Computed values

Er3Pd7P4 (C2/m, No. 12) / r2SCAN / avg. Im ε_inter for λ from 800 to 2500 nm: 26